DFT-PBEsol run on TiIrGe(010) surface (No. 62), 3.9 Å thick film finished: electron work function = 4.54 eV
DFT-PBEsol run on Zr3PtCu2Al3(10-10) surface (No. 189), 17.0 Å thick film finished: electron work function = 3.41 eV
DFT-PBEsol run on TiW4(110) surface (No. 87), 10.0 Å thick film finished: electron work function = 4.18 eV
DFT-PBEsol run on WTiSi2(100) surface (No. 31), 7.9 Å thick film finished: electron work function = 4.36 eV
r2SCAN+SOC run on Y3Cu4Si2(110) surface (No. 12), 7.6 Å thick film finished: electron work function = 3.92 eV
hybrid DFT (HSE06) run on CaZnPb, (10-10)-cut slab, ~12 Å thick, outermost Zn replaced by Ga finished: electron work function = 4.55 eV
r2SCAN+rVV10 run on Ti6CoCu5(010) surface (No. 35), 19.4 Å thick film finished: electron work function = 4.40 eV
DFT-PBEsol run on half-Heusler LiGaSi(110) surface, 4.1 Å thick film finished: electron work function = 3.47 eV
DFT (r2SCAN) run on Ta2Mo3S10, neutral point defect Va_S (site 1 of 5) in a sheet, supercell size: 30 atoms finished: electron work function = 5.78 eV
r2SCAN+D3(BJ)-ATM run on Ti4VGa5 (P4/mmm), (101) surface, 8.1 Å film (remark: doubtful) finished: electron work function = 4.14 eV
WC run on SnGeSb4Te8, point defect Bi_Te (site 1 of 4) in a sheet, 1 out of 16 finished: electron work function = 4.91 eV
DFT-PBEsol run on ScTiO(110) surface (No. 129), 6.6 Å thick film finished: electron work function = 3.16 eV
DFT (r2SCAN) run on YCuPb, (10-10) film, about 8 Å thick finished: electron work function = 4.46 eV
r2SCAN+rVV10 run on TaNi4P2(001) surface (No. 136), 8.7 Å thick film finished: electron work function = 4.82 eV
DFT (r2SCAN) run on Ag2CuIn4(110) surface (No. 12), 8.1 Å thick film finished: electron work function = 4.07 eV
hybrid DFT (HSE06) run on ZrTa2 (P63/mmc), (10-10) surface, 4.8 Å film finished: electron work function = 3.86 eV
DFT-PBEsol run on NpOS (P4/nmm), (100) surface, 9.4 Å film (remark: doubtful) finished: electron work function = 4.84 eV
DFT (r2SCAN) run on α-WP2(010) surface, 6.3 Å thick film finished: electron work function = 4.86 eV
MS-B86bl run on CaMgPt2Al2(10-10) surface (No. 164), 3.8 Å thick film (remark: doubtful) finished: electron work function = 4.33 eV
r2SCAN+SOC run on Au8Ge(110) surface (No. 139), 18.5 Å thick film finished: electron work function = 4.96 eV
r2SCAN+SOC run on Pd2Au2Bi (P4/mbm), (100) surface, 3.6 Å film finished: electron work function = 4.73 eV
vdW-DF-cx run on Sc2RuSn(110) surface (No. 123), 4.5 Å thick film finished: electron work function = 3.83 eV
DFT-PBEsol run on TaSiP, (100)-cut slab, approximately 8 Å thick, indexed in the ordered unit cell, with V on the outermost Ta sites finished: electron work function = 4.99 eV
DFT-PBEsol run on Y5GaAl4 (P4/mmm), (101) surface, 10.5 Å film finished: electron work function = 3.46 eV